First-principles data

Formula  Space group  Method  Result
Sr₆CdZr(BO₃)₆  No. 148  r2SCAN  bulk modulus 77 GPa
Na₄Sn₂Bi₅  No. 10  r2SCAN+rVV10  density 6.48 g/cm³; energy above competing phases 142 meV/atom; cohesive energy 2.34 eV/atom; states at Fermi level 0.37 per eV per atom